Simulation summary

| Compound | System | Functional | Remark | Difference in gas-referenced transition-state energy between the covered and clean surfaces (covered − clean) [eV] |
|---|---|---|---|---|
| H2* → 2 H* on F-precovered Ru(0001) (11.8 F/nm²) | in-plane cell area 1.02 nm² | RPBE//rev-vdW-DF2 | it binds differently on the clean surface | 1.24 |